Computed values

Mn₃Co (Pm-3m); GAM (remark: doubtful: a missing or small moment may come from starting with too little spin, or none); ΔE_f: 0.53 eV atom⁻¹
In₂GaAsP₂ (I-4m2); r2SCAN+SOC; ΔE_f: -0.40 eV atom⁻¹